Formula, Symmetry, System, Functional, Remark, Result
reaction Ru(C6H6)(chd)* → Ru(cyclo[CH2CHCHCHCHCH])(C6H6)* + H* on Ru(10-15) precovered with 1.2 chd per nm², -, "1.69 nm² cell, chd: 1,3-cyclohexadiene", r²SCAN+rVV10//rev-vdW-DF2, the same calculation in rev-vdW-DF2 missed its lab check on clean surfaces' barriers; DFT didn't follow the whole path; the clean surface's value is doubtful, "transition-state destabilisation relative to the clean surface, both energies referenced to the gas (positive = less stable) 0.92 eV"
clean monoclinic HfO2(001) surface, -, "surface Hf atom (bonded to 6 O; 0.9 Å below the adsorbate-free surface's top heavy atom) beside reacted Si2H6 (split into H5Si2 (on Hf and O) and H (on Hf)), adsorption density 0.95 nm⁻²", r²SCAN+rVV10, "the surface is metastable, as it has a lower form; other products may be lower", shortest Hf-O bond distance 2.03 Å; longest Hf–O bond length 2.29 Å
metal-ferroelectric-metal stack of (111)-oriented Pca2_1 Hf0.5Zr0.5O2 and Pt(111) electrodes at zero bias, -, "6 cation planes thick, ordered alloy, fcc Pt strained to fit the film, abrupt single-domain model, polarization counted from cubic fluorite, with 1 O added for each outermost cation at its top interface, polarized away from the top interface", RPBE on r²SCAN+rVV10 geometries, not checked against measurements; an electrode reconstructed; an electrode reconstructed in the reference capacitor, Φ_n(top interface) − Φ_n(stoichiometric top interface) 0.60 eV
CH3CO* dissociation into CH3* and CO* on Ir(100), -, -, r²SCAN+rVV10//rev-vdW-DF2, the same calculation in rev-vdW-DF2 missed its lab check, transition-state energy relative to the adsorbed reactant 1.27 eV
pristine Ge(100) in the p(2×2) buckled-dimer reconstruction after an uptake of 4.7 F atoms nm⁻², -, "recoil ejection of GeF from the surface, whole GeF group kicked along the outward surface normal, 3 Ge–Ge bonds to the surface, group's Ge atom 1.64 Å below the topmost atom, 1.28 nm² cell, 0 K", r²SCAN molecular dynamics, "this method missed its lab check on differences between elements' cohesive energies; a weaker kick sends it skimming sideways, and might free it in the end; the threshold for a recoil of one of its atoms alone could be quite different", minimum recoil kinetic energy needed to escape the surface 5.89 eV; E_th(recoil)/E_removal(frozen atoms) 1.24
HfZrO4, Pc, "Y on Hf's site next to a vacancy of O, an ordered alloy, in its lowest form at each charge", HSE06, not checked against measurements, "formation energy change ΔE_form at the VBM for defect charge -1 and a -1.5% hydrostatic change in cell volume 101 meV; formation energy change ΔE_form at the VBM for defect charge -1 and a +1.5% hydrostatic change in cell volume -101 meV; strain-induced shift in formation energy under -2% in-plane biaxial strain on (001), q = -1, E_F = E_VBM 165 meV; strain-induced shift in formation energy under +2% in-plane biaxial strain on (001), q = -1, E_F = E_VBM -197 meV; change in defect formation energy at -1% strain under uniaxial stress along [100], charge state -1, Fermi level at the VBM -3 meV; change in defect formation energy at +1% strain under uniaxial stress along [100], charge state -1, Fermi level at the VBM 0 meV"
TiAlN2, I41/amd, "Ga migration by the vacancy mechanism, an ordered alloy, on N's site, paired with a vacancy of N", optB86b-vdW on r²SCAN geometries, not checked against measurements; activation energies built on it missed their lab check, "migration energy for three-dimensional diffusion 3.54 eV; E_saddle,max (solute hops) − E_min (solute–vacancy pair) 0.90 eV"
Al substituting for Co at the coincidence interface of B20 CoSi(001) with Ti-terminated TiN(111), -, "substituting for Co 1.8 Å from the interface plane, one solute atom per 1.15 nm², matched at 6:15 surface cells, rotated by 0°, TiN strained by 1.5% and -2.4%", r2SCAN, "not checked against measurements; an idealized interface, with no sites tried inside the TiN; r2SCAN probably overstates its magnetism; the host has moments that may be an artifact; the interface was relaxed in a higher electronic state", segregation energy relative to a substitutional site in bulk CoSi (negative = favorable segregation) -0.59 eV
gaseous AsH(OiPr)2, -, name: diisopropoxyarsine, r²SCAN-D4//ωB97X-D3(BJ), not checked against measurements, vertical ionization energy 9.05 eV; adiabatic ionisation energy 8.27 eV; electron affinity E(optimized neutral) − E(optimized anion) 0.26 eV; E(neutral) − E(anion) at the anion's equilibrium geometry 2.05 eV
hexagonal molybdenum monophosphide, P-6m2, "free-standing (11-20) nanofilm (thickness 1.13 nm), 7 atomic layers thick, top surface covered by an ordered oxygen overlayer at 5.6 atoms nm⁻², T = 300 K, current ∥ [0001]", RPBE on rescaled r²SCAN geometries, not checked against measurements; functionals differ widely on its moments; for the clean film: very sensitive to the Fermi level, ballistic conductance ratio G/G_clean (same crystallographic direction) 1.00
alpha-quartz SiO2, P3221, "B on Si's site next to Ge on Si's site, net spin 1 μB at charge -2 and 0 μB at charge -3, in a metastable form at charge -2", HSE06, it has rearranged away from the named sites; one charge is never the lowest (negative U); the pair isn't bound at some charges; an unsure charge correction; such energies were too low in their lab check, "E_em for electron capture at q = -2 (vertical, if radiative) 1.09 eV; vertical photoionization energy for electron emission from charge state -3 3.94 eV; vertical PL energy, valence band hole captured by the defect at q = -3 3.88 eV; E_abs for hole photoemission to the valence band from q = -2 (vertical) 6.73 eV"
the third transition state in the aqueous cleavage of the Si-O bond of Si(OH)3-OH by water, -, "4 further explicit waters, in pure water, associative path; at this point: Si-O breaks", ωB97M-V/SMD//B3LYP-D4, -, Si-O Wiberg bond order (bond to the leaving group) 0.23; IAO atomic charge at the Si centre 1.90 e; IAO charge q(O) of the leaving atom -0.74 e
Aurivillius-phase strontium bismuth tantalum oxide, Cmc21, platinum substituting for tantalum (PtTa), r²SCAN with HSE06 band edges, a charge may not be stable, "E_ZPL (electron capture, initial charge 0) 2.55 eV; reorganisation energy λ for electron capture by a centre of charge 0 0.74 eV; average phonon energy for electron capture in charge state 0 65 meV; HR factor S, lower limit (e⁻ capture, charge state 0) 11.4; classical nonradiative multiphonon (NMP) barrier for electron capture in charge state 0 1.12 eV; PL FWHM (300 K, electron capture, initial charge 0) 0.56 eV"
a shorted capacitor of polar (Pca21) Hf0.5Zr0.5O2 (001) between Mo(110) electrodes, -, "8 cation planes thick, ordered alloy, bcc Mo strained to fit the film, abrupt single-domain model, polarization counted from cubic fluorite, with Ti in place of the metal of the electrode's first plane at its top interface, polarized away from the top interface, planes counted from the interface that the polarization points away from", r²SCAN+rVV10, not checked against measurements, plane-resolved DOS at E = E_F in cation plane no. 1 0.11 per eV per cation; plane-resolved DOS at E = E_F in cation plane no. 2 0.0070 per eV per cation; plane-resolved DOS at E = E_F in cation plane no. 3 0.00057 per eV per cation; plane-resolved DOS at E = E_F in cation plane no. 4 4.8e-05 per eV per cation; plane-resolved DOS at E = E_F in cation plane no. 5 4.7e-05 per eV per cation; plane-resolved DOS at E = E_F in cation plane no. 6 0.00065 per eV per cation
diamond (carbon), -, "defect pair of a substitutional nitrogen dopant and a substitutional boron dopant (NC–BC), charge -1, spin 1/2, about Cs symmetry, nucleus: C with 4 C at 1.53 to 1.55 Å, 2.36 Å from the atom with the most spin", PBEsol on HSE06 geometries, -, ¹³C Fermi contact term a 31.1 MHz; anisotropic ¹³C HFC A_aniso (A∥ = A_iso + 2A_aniso) 1.92 MHz; atomic spin population (Voronoi partitioning) 0.024 electrons
short-circuited metal-ferroelectric-metal capacitor with (001)-oriented Pca21 Hf0.5Zr0.5O2 and CoAl(110) electrodes, -, "8 cation planes thick, ordered alloy, CsCl-type CoAl strained to fit the film, abrupt single-domain model, polarization counted from cubic fluorite, polarized from bottom to top, with one O vacancy in the outermost layer at the top interface, one per 79 Å², neutral cell, planes counted from the interface that the polarization points away from", r²SCAN+rVV10, not checked against measurements; the electrode is strained by up to 6.9%; the defect may be spread over several sites, plane-resolved DOS at E = E_F in cation plane no. 7 0.0058 per eV per cation; plane-resolved DOS at E = E_F in cation plane no. 8 0.087 per eV per cation
bare m-ZrO2(001) + 5.6 HCl(ads)/nm² in a rearranged geometry, -, 1.07 nm^2 surface supercell, r²SCAN+rVV10, "a rebuilt layer, which a real surface needn't reach", mean Bader charge of added Cl bonded to 2 Zr -0.70 e; mean Cl-Zr bond length for added Cl bonded to 2 Zr 2.760 Å
SiO2/strained-Si0.5Ge0.5(001) (in-plane lattice constant of Si), -, "Si atom (bonded to 1 O at 1.66 Å, 1 Ge at 2.32 Å and 2 Si at 2.32 to 2.61 Å; 1.4 Å from the defect's centre; 0.9 Å into the Si0.5Ge0.5 from the interface) at an O vacancy (charge 0; 0.4 Å into the Si0.5Ge0.5 from the interface) in a stack", r²SCAN ΔSCF on HSE06 geometries, atoms' shifts narrowly missed their lab check; one small model of the interface; the alloy is an ordered stand-in; the frozen core made Si's shifts 12% too large in test molecules, Si 2p core-level shift relative to the same atom in the defect-free structure -0.62 eV
"loss of one I atom from adsorbed MoO2I2 to the Mo(110) surface, leaving MoO2I* and I*, at an aluminum precoverage of 14.3 atoms per nm²", -, cell cross-section 1.12 nm^2, harmonic transition-state theory on rev-vdW-DF2, "this method missed its lab check on clean surfaces' barriers; may be too fast, as any rise to the separated fragments isn't counted", log10 of the reaction probability per incident gas molecule at 300 °C 0.0
"NH2/NH-terminated β-Si3N4(10-10) (4.5 NH2/nm², 4.5 NH/nm²)", -, "etch step (*N)Si(OH)3 + H2O(g) → *NH + Si(OH)4(g) (H2O breaking the last Si-N back bond; once the site has reacted with 2 H2O; the site also has a dative bond to *NH2), supercell cross-section 1.32 nm²", r²SCAN+rVV10, -, "change in outward dipole moment per cell after the reaction step and removal of any gaseous product, relative to the surface before the step 0.17 e Å"
In substituted at the Ni position in non-crystalline Ni55W45, -, averaged over sites, r2SCAN, a learned potential made the glass, Bader charge on the In atom 0.21 e; Bader region volume of the In atom 14.7 Å^3; local moment on the In atom 0 Bohr magnetons; nearest-neighbour distance from In 2.46 Å
cubic elemental silicon, Fd-3m, "cobalt impurity on a silicon site at a pure-edge Lomer dislocation, Burgers vector 1/2⟨110⟩, line along ⟨110⟩, glide plane (001), core structure: 5/7 ring, one defect per 15.4 Å of line", r2SCAN, not checked against measurements; the crystal between the cell's cores is strongly sheared, ε(+1/0) − E_VBM in the bulk 0.19 eV; ε(0/-1) − E_VBM in the bulk 0.49 eV
4H-SiC, P63mc, "S on C's site next to interstitial C, on the hexagonal site of C, net spin 0 μB at charge 0 and 1 μB at charge -1", HISS, "it has rearranged away from the named sites; such barriers missed their lab check, and real ones can be far lower", "electron capture barrier E_b (classical, CCD, initial charge state q = 0) 0.04 eV"
gas-phase ligand exchange NbH3Cp2 + AlCl3 → NbH3CpCl + AlCpCl2, -, -, r²SCAN-D4//ωB97X-D3(BJ), not checked against measurements, ΔH_rxn at 298 K 123.5 kJ/mol
gallium mononitride, -, "lead substituting for gallium (PbGa), in the q = +1 charge state", PBEsol (partly with r²SCAN force constants) + T-matrix, "not checked against measurements; the defect's scattering is probably a little low; a charged defect's resonance can depend on the cell's size; from a small supercell, whose images affect the defect strongly", "minimum resonant phonon-scattering frequency, sharp or broad, from the phase shifts δ(ω) 2.8 THz"
tetragonal tantalum trialuminide, I4/mmm, "D0₂₂ lattice strained normal to the (110) plane, in-plane lattice parameters held fixed", PBEsol, -, σ_true at 1.2% tensile strain 3.66 GPa; σ_true at 3% tensile strain 8.41 GPa; σ_true at 6% tensile strain 14.7 GPa; σ_true at 9% tensile strain 19.2 GPa; σ_true at 12% tensile strain 22.3 GPa; σ_true at 15% tensile strain 24.4 GPa
amorphous oxide of Ga and Zn in the atomic ratio 1:5, -, "O atom (bonded to 4 Zn; 3.32 Å from the defect) at interstitial H (charge -1; as H on metal; nearest metals Zn at 1.6 Å, Zn at 1.7 Å, Zn at 2.7 Å, Zn at 2.9 Å and Zn at 3.0 Å)", LAK on r²SCAN geometries, "such values missed their lab check; a learned potential made the glass; usually not the lowest form at this charge; includes a lasting rearrangement of the glass; the sign means little, as η is near 1", ¹⁷O quadrupole coupling C_Q (eQV_zz/h) 2.38 MHz
silicon nitride wet-etch step in which aqueous H3O⁺ breaks the Si-N bond of the model cluster Si(NH2)2(OH)-NHSiH3 by acid hydrolysis, -, "1 extra explicit H2O, etchant concentration 1 mol/L, stepwise via adduct", ωB97M-V/SMD//B3LYP-D4, "this method missed its lab check; with so few waters the separated reactants lie too high, so the etchant seems too reactive", "ΔG of the reactant complex vs. separated reactants (25 °C) -39.7 kJ/mol; Gibbs energy of activation Δ‡G for TS1 measured from the isolated reactants (formation of the Si-O bond, 25 °C) -27.0 kJ/mol; Gibbs free energy at 25 °C of adduct intermediate Int1 referenced to the infinitely separated reactants -35.0 kJ/mol; relative Gibbs energy of TS2 (2 H transfers, 25 °C, separated reactants = 0) -0.7 kJ/mol; free energy of intermediate 2 (an adduct) with respect to the isolated reactants at 25 °C -95.7 kJ/mol; free energy at 25 °C of the third activated complex (2 hydrogen transfers) with the separated reactants taken as zero 4.0 kJ/mol"
"Ge(111)-2×2 with adatoms, otherwise clean", -, "reaction H* + H* → H2(g) (recombinative desorption) at an adatom and the nearest rest atom (Ge-H and Sn-H), periodic surface cell, 1.66 nm²", transition-state theory on rev-vdW-DF2//r²SCAN+rVV10, r2SCAN+rVV10 missed its lab check on barriers, lg(k/s⁻¹) at 300 °C 5.4; lg(k/s⁻¹) at 400 °C 6.5; lg(k/s⁻¹) at 500 °C 7.3
amorphous oxide of In and Zn in the atomic ratio 1:3, -, "O atom (bonded to 1 In and 2 Zn; 1.62 Å from the defect) at interstitial H (charge -1; as a hydroxyl; nearest metals Zn at 2.3 Å, Zn at 2.4 Å, Zn at 2.4 Å, In at 2.7 Å and Zn at 2.8 Å)", r2SCAN, "not checked against measurements; a learned potential made the glass; it may ionize in a larger cell; metals trap two of the electrons, and in HSE06 such forms are almost never as stable as charge +1; includes a lasting rearrangement of the glass; without the cell's charged background, about 0.2 eV higher per unit of positive charge; with the core hole its sign may differ", initial-state O 1s core-level binding energy shift relative to the O average in the defect-free film -0.23 eV; initial-state chemical shift of the O 1s XPS binding energy from the same atom's defect-free value 0.11 eV
"amorphous multicomponent oxide with In, Ga and Zn cations in a mole ratio of 1:3:2", -, "In atom (bonded to 6 O; 2.78 Å from the defect) at interstitial H (charge -1; as a hydroxyl; nearest metals Ga at 2.3 Å, Zn at 2.4 Å, Zn at 2.7 Å, In at 2.8 Å and Ga at 2.8 Å)", HSE06 on r²SCAN geometries, "such values missed their lab check, which had only other elements; a learned potential made the glass; metals trap two of the electrons, and in HSE06 such forms are almost never as stable as charge +1; includes a lasting rearrangement of the glass", ¹¹⁵In quadrupolar coupling constant C_Q 224 MHz
HfN, Fm-3m, "He trapped at a vacancy of N, He next to 3 Hf and 3 N, including the vacancy's formation, He taken from He gas, removed N referred to the pure element", RPBE on rescaled r²SCAN geometries, not checked against measurements, energy of solution ΔE_sol (ZPE not included) 6.30 eV; ZPE-corrected solution energy (ZPE from r2SCAN) 6.41 eV